Computed values

1. Li₃Pd₂Sn (Fddd): r²SCAN DOS at E_F with SOC 0.25 per eV per atom
2. Zr₆Ru₅Ir (Immm): r²SCAN DOS at E_F with SOC 0.40 per eV per atom, spin-orbit-corrected cohesive energy E_coh 6.61 eV/atom